First-principles data

[hybrid DFT (HSE06)] K2AuI5 (potassium gold iodide) (space group C2/m): ΔHf = -0.9 eV atom⁻¹
[DFT (LDA)] AgNi3In (space group C2/m): ΔHf = 0.1 eV atom⁻¹